Simulation summary

compound & symmetry & case & method & average DOS within approximately ±0.2 eV of the Fermi level [states/eV per atom] \\
\hline
La$_2$AgF$_8$ (lanthanum silver fluoride) & C2/m, No. 12 & (010) facet, film 11.3 angstroms in thickness & WC & 0.430 \\
Sc$_2$HfPd$_3$Ge$_3$ (scandium hafnium palladium germanide) & Amm2, No. 38 & (010) facet, film 17.4 angstroms in thickness & rev-vdW-DF2 & 0.610 \\
cherepanovite (RhAs) & - & - & WC & 0.493 \\
Ca-La-Y compound Ca$_2$LaY & P4mm, No. 99 & (110) facet, film 7.9 angstroms in thickness & MS-PBEl & 1.247 \\